{"compound": "ZrV₆Sn₆", "space_group": "P6/mmm, #191", "method": "DFT-r2SCAN", "lightness (L*)": 76, "CIELAB a* (+ red, − green)": 0.00, "CIELAB yellow-blue coordinate b*": 4, "CIE 1976 a,b chroma": 4}
{"compound": "SrPtZn₂Al", "space_group": "Imm2, #44", "method": "DFT-r2SCAN", "lightness (L*)": 88, "CIELAB a* (+ red, − green)": -1, "CIELAB yellow-blue coordinate b*": 6, "CIE 1976 a,b chroma": 6}
{"compound": "La₂Ir₅B₂", "space_group": "R3̄m, #166", "method": "DFT-r2SCAN", "lightness (L*)": 78, "CIELAB a* (+ red, − green)": 1, "CIELAB yellow-blue coordinate b*": 2, "CIE 1976 a,b chroma": 2}
{"compound": "La3Ag4Zn2", "space_group": "C2/m", "method": "DFT-r2SCAN", "lightness (L*)": 85, "CIELAB a* (+ red, − green)": 3, "CIELAB yellow-blue coordinate b*": 11, "CIE 1976 a,b chroma": 11}
{"compound": "ordered SrIn₀.₂₅Al₀.₇₅", "space_group": "Pmm2, #25", "method": "DFT-r2SCAN", "lightness (L*)": 73, "CIELAB a* (+ red, − green)": 0.00, "CIELAB yellow-blue coordinate b*": 3, "CIE 1976 a,b chroma": 3}
{"compound": "BaYPt₂Zn₂", "space_group": "P3̄m1, #164", "method": "DFT-r2SCAN", "lightness (L*)": 81, "CIELAB a* (+ red, − green)": -3, "CIELAB yellow-blue coordinate b*": 16, "CIE 1976 a,b chroma": 16}
{"compound": "LaNiGa₃", "space_group": "I4̄m2, #119", "method": "DFT-r2SCAN", "lightness (L*)": 76, "CIELAB a* (+ red, − green)": -4, "CIELAB yellow-blue coordinate b*": 0.00, "CIE 1976 a,b chroma": 4}
{"compound": "ordered Hf₀.₅Ti₁.₅Pd", "space_group": "P4mm, #99", "method": "DFT-r2SCAN", "lightness (L*)": 82, "CIELAB a* (+ red, − green)": 3, "CIELAB yellow-blue coordinate b*": 1, "CIE 1976 a,b chroma": 3}
{"compound": "Sr₃MgZn", "space_group": "Cmcm, #63", "method": "DFT-r2SCAN", "lightness (L*)": 79, "CIELAB a* (+ red, − green)": 8, "CIELAB yellow-blue coordinate b*": 3, "CIE 1976 a,b chroma": 9}
{"compound": "Ca₇Sb₃O₂", "space_group": "I4/mmm, #139", "method": "DFT-r2SCAN", "lightness (L*)": 56, "CIELAB a* (+ red, − green)": -2, "CIELAB yellow-blue coordinate b*": -14, "CIE 1976 a,b chroma": 14}
{"compound": "Ta₃Cr₈In", "space_group": "P3m1, #156", "method": "DFT-r2SCAN", "lightness (L*)": 82, "CIELAB a* (+ red, − green)": 0.00, "CIELAB yellow-blue coordinate b*": -1, "CIE 1976 a,b chroma": 1}
{"compound": "Ca₄PtN", "space_group": "C2/c, #15", "method": "DFT-r2SCAN", "lightness (L*)": 61, "CIELAB a* (+ red, − green)": 7, "CIELAB yellow-blue coordinate b*": 6, "CIE 1976 a,b chroma": 9}
{"compound": "CaY3Si8", "space_group": "P-4m2", "method": "DFT-r2SCAN", "lightness (L*)": 81, "CIELAB a* (+ red, − green)": -1, "CIELAB yellow-blue coordinate b*": 5, "CIE 1976 a,b chroma": 5}
{"compound": "Zr₂Ge", "space_group": "I4/mmm, #139", "method": "DFT-r2SCAN", "lightness (L*)": 78, "CIELAB a* (+ red, − green)": 1, "CIELAB yellow-blue coordinate b*": 5, "CIE 1976 a,b chroma": 5}
{"compound": "ZrPd₆Si₄", "space_group": "P6̄m2, #187", "method": "DFT-r2SCAN", "lightness (L*)": 75, "CIELAB a* (+ red, − green)": 0.00, "CIELAB yellow-blue coordinate b*": 1, "CIE 1976 a,b chroma": 1}
{"compound": "BaCu₂Sn₂", "space_group": "I4/mmm, #139", "method": "DFT-r2SCAN", "lightness (L*)": 75, "CIELAB a* (+ red, − green)": -2, "CIELAB yellow-blue coordinate b*": -1, "CIE 1976 a,b chroma": 2}